monoclinic Ga$_4$NP$_2$As [No. 6], Se on the N site, substitution level 1/4 by mBEEF (remark: doubtful: it includes the strain energy of another functional's geometry) => substitutional energy -0.7 eV
orthorhombic Mg$_5$Sc$_6$Al [No. 65], Sn on the Mg site (next to 6 Mg and 8 Sc), substitution level 1/15 by DFT-LDA (remark: doubtful: it includes the strain energy of another functional's geometry) => substitutional energy -1.9 eV
MoN2 [P-6m2], Se substituting for N, 1 in 36 by DFT (PBEsol) => substitutional energy 5.2 eV
tetragonal ordered Zr$_{0.75}$Ti$_{0.25}$Rh [No. 123], Na on the Zr site (12-fold site), substitution level 1/12 by MACE-MPA-0 (machine-learned potential) => substitutional energy 1.5 eV
monoclinic Sc$_2$MnS$_4$ [No. 12], Au on the Mn site, substitution level 1/4 by mBEEF (remark: doubtful: it includes the strain energy of another functional's geometry) => substitutional energy 3.1 eV
tetragonal Pd$_2$Si [No. 129], Al on the Si site, substitution level 1/8 by LAK (remark: doubtful: it includes the strain energy of another functional's geometry) => substitutional energy -0.6 eV
tellurobismuthite (Bi$_2$Te$_3$), As on the Te site (3-fold site), substitution level 1/21 by MS-B86bl (remark: doubtful: it includes the strain energy of another functional's geometry) => substitutional energy 1.2 eV
Zr3SiN [Cmcm], In substituting for Si, 1 in 6 by SevenNet-l3i5 (machine-learned potential) => substitutional energy 1.8 eV